DFT results

compound & symmetry & theory & result \\
\hline
OsScGe$_2$ & Pbam & r2SCAN & density of states at the Fermi level with spin-orbit coupling 0.36 per eV per atom \\
MgNi$_2$Fe$_3$SbP$_6$O$_{24}$ & P1 & HSE06 & computed band gap 1.67 eV \\